Task: estimate the DFT-PBE result for Ni2Ag3Cu2Ga [Pmmm] (at 6 GPa).
Answer: lattice constant a 3.775 Å, lattice constant b 3.987 Å, lattice constant c 7.217 Å, density 9.749 g/cm³, mean distance to the nearest neighbour 2.588 Å and shortest distance from Cu to its first shell of neighbours 2.596 Å

Q: What does PBE+D3(BJ) give for ordered HfS1.5Se0.5 [P3m1, trigonal] ((0001)-plane biaxial strain: -3%)?
A: The lattice constant a is 3.524 Å, the lattice constant c is 11.79 Å, the density is 6.973 g/cm³, the mean distance to the nearest neighbour is 2.540 Å, the shortest distance from S to its first shell of neighbours is 2.511 Å and the longest distance from S to its first shell of neighbours is 2.526 Å.

Q: What does DFT-PBEsol give for ordered Ga0.5Al0.5N [Pmn2_1, orthorhombic]?
A: The lattice constant a is 3.146 Å, the lattice constant b is 5.447 Å, the lattice constant c is 5.093 Å, the density is 4.746 g/cm³, the mean distance to the nearest neighbour is 1.902 Å and the shortest distance from Ga to another atom is 1.936 Å.

As measured, unstrained Zr0.5Ti0.5O2 (orthorhombic, Pbcn) has a density of 5.15 g/cm³ (theoretical density from unit cell).
Q: What does DFT-PBE give for ordered Zr0.5Ti0.5O2 [P2_1/m, monoclinic] ((100)-plane biaxial strain: +0.75%)?
A: The lattice constant a is 5.362 Å, the lattice constant b is 3.486 Å, the lattice constant c is 7.469 Å, the density is 4.971 g/cm³, the mean distance to the nearest neighbour is 1.981 Å and the shortest distance from O to its first shell of neighbours is 1.940 Å.

Q: What does DFT-PBEsol give for BaPb2Zr3O9 [Amm2] (+1% uniaxial strain along [100])?
A: The lattice constant a is 12.57 Å, the lattice constant b is 5.867 Å, the lattice constant c is 5.954 Å, the density is 7.333 g/cm³, the mean distance to the nearest neighbour is 2.145 Å and the shortest distance from Pb to its first shell of neighbours is 2.355 Å.

Q: What does DFT-PBEsol give for Cs2CdSnBr5Cl [Amm2, orthorhombic] (at a pressure of 4 GPa)?
A: The lattice constant a is 5.465 Å, the lattice constant b is 10.80 Å, the lattice constant c is 10.54 Å, the density is 4.975 g/cm³, the mean distance to the nearest neighbour is 2.850 Å and the shortest distance from Cl to its first shell of neighbours is 2.510 Å.

Q: What does PBE+D3(BJ) give for HfTaS3Se [P3m1] (-0.75% uniaxial strain along [1-100])?
A: The lattice constant a is 3.476 Å, the lattice constant c is 11.71 Å, the density is 7.211 g/cm³, the mean distance to the nearest neighbour is 2.518 Å, the shortest distance from Hf to its first shell of neighbours is 2.513 Å and the longest distance from Hf to its first shell of neighbours is 2.522 Å.

Q: What does DFT-PBE give for intermetallic Ti3W4 [Fmmm, orthorhombic]?
A: The lattice constant a is 3.167 Å, the lattice constant b is 4.554 Å, the lattice constant c is 31.81 Å, the density is 12.73 g/cm³, the mean distance to the nearest neighbour is 2.733 Å and the shortest distance from Ti to its first shell of neighbours is 2.737 Å.

Task: estimate the DFT-PBEsol result for a two-dimensional (2D) nanosheet of GeBi2Te4.
Answer: lattice constant a 4.264 Å, mean distance to the nearest neighbour 3.001 Å and height between the outermost atoms 11.13 Å

Q: What does DFT-PBE give for Ag2FBr [Pmmn, orthorhombic]?
A: The lattice constant a is 3.903 Å, the lattice constant b is 5.485 Å, the lattice constant c is 7.465 Å, the density is 6.539 g/cm³ and the mean distance to the nearest neighbour is 2.547 Å.

Q: What does DFT (LDA) give for NaAg2PS4 [I-42m, tetragonal]?
A: The lattice constant a is 5.965 Å, the lattice constant c is 9.386 Å, the density is 3.957 g/cm³, the mean distance to the nearest neighbour is 2.243 Å, the shortest distance from S to its first shell of neighbours is 2.052 Å and the longest distance from S to its first shell of neighbours is 2.052 Å.

Task: estimate the DFT (LDA) result for the titanium ruthenium aluminum carbide Ti5RuAlC3 [R3m, rhombohedral] (+2% uniaxial strain parallel to [0001]).
Answer: lattice constant a 2.983 Å, lattice constant c 47.63 Å, density 5.477 g/cm³, mean distance to the nearest neighbour 2.214 Å, shortest distance from Al to its first shell of neighbours 2.881 Å and longest distance from Al to its first shell of neighbours 2.983 Å

Q: What does DFT-PBE give for ordered In0.25Ga0.75P0.25As0.75 [Pmm2, orthorhombic] (-3% uniaxial strain parallel to [010])?
A: The lattice constant a is 4.107 Å, the lattice constant b is 7.951 Å, the lattice constant c is 5.880 Å, the density is 5.014 g/cm³, the mean distance to the nearest neighbour is 2.444 Å and the shortest distance from In to its first shell of neighbours is 2.560 Å.

Task: estimate the DFT-PBEsol result for ordered NiGe0.5Si0.5 [Pmc2_1, orthorhombic] ((001)-plane biaxial strain: -1.2%).
Answer: lattice constant a 3.383 Å, lattice constant b 5.558 Å, lattice constant c 5.254 Å, density 7.331 g/cm³, mean distance to the nearest neighbour 2.290 Å and shortest distance from Ge to its first shell of neighbours 2.314 Å

Task: estimate the DFT-PBE result for Li2Be2CS [P4mm, tetragonal].
Answer: lattice constant a 3.301 Å, lattice constant c 5.680 Å, density 2.038 g/cm³ and mean distance to the nearest neighbour 2.082 Å

Task: estimate the PBE+U result for the cesium chromium oxide Cs2Cr6O13 [C2/m, monoclinic].
Answer: lattice constant a 16.10 Å, lattice constant b 3.949 Å, lattice constant c 8.960 Å and β of the conventional cell 101.3 °